| Crystal | System | Functional | Smallest ∠(Cl–Si–N) [°] | max. bond angle Cl-Si-N [°] | Angle subtended at Si by two N atoms [°] |
|---|---|---|---|---|---|
| gaseous SiCl3(iPr-amd) | name: trichloro(N,N'-diisopropylacetamidinato)silane | ωB97X-D3(BJ) | 92 | 165 | 69 |